Computed values

| compound | case | theory | remark | result |
|---|---|---|---|---|
| amorphous SiO2 with 4.1×10¹⁴ OH/cm² | MoCl5 adsorbed on a full inhibitor layer of methanesulfonic acid (bound by MeSO3H + OH* → CH3SO3* + H2O; 3.4 per nm²), 1.45 nm² cell | transition-state theory on HSE06-D3(BJ)//r2SCAN+rVV10 | not checked against measurements; one patch of a glass that a learned potential made; the slab has a lower form; with estimated vibrations | Arrhenius activation energy of molecular desorption (400 °C) 0.75 eV; log10 of the rate constant of molecular desorption in s⁻¹ (250 °C) 10.3; log10 of the rate constant of molecular desorption in s⁻¹ (400 °C) 12.0; log10 of the rate constant of molecular desorption in s⁻¹ (550 °C) 13.0 |
| amorphous HfO2 with 6.7×10¹⁴ OH/cm² | reaction O-H* + HfCp(NMe2)3 → O-Hf(C5H5)(NMe2)2* + HNMe2 (HfCp(NMe2)3 = (cyclopentadienyl)tris(dimethylamido)hafnium) at a full inhibitor layer of 3-hexyne (bound by hexyne + H* → C6H11*; 2.5 per nm²), less one molecule per cell,, 1.19 nm² cell, gas at 10 Pa | transition-state theory on r2SCAN+rVV10 | not checked against measurements; a spectator ligand has slipped on or left its metal; includes a rearrangement of the surface; one patch of a glass that a learned potential made; with estimated vibrations | log10 of the net rate per site in s⁻¹, ignoring competing reactions (150 °C) 0.2; log10 of the net rate per site in s⁻¹, ignoring competing reactions (250 °C) -0.6; log10 of the net rate per site in s⁻¹, ignoring competing reactions (350 °C) -1.3 |
| the gas-phase reaction HfEt(OMe)3 → HfH(OMe)3 + C2H4 | - | CCSD(T)//PBE0-D3(BJ) | not checked against measurements | activation enthalpy at 298 K (one step) 151.7 kJ/mol |
| GaAs (gallium monoarsenide) | O_i, in the lowest form on its migration path | HSE06 | the same calculation in r2SCAN missed its lab check | lowest principal value of the elastic dipole (positive if it expands the crystal) (charge 0) 2.6 eV; middle principal value of the elastic dipole (positive if it expands the crystal) (charge 0) 2.8 eV; highest principal value of the elastic dipole (positive if it expands the crystal) (charge 0) 13.0 eV |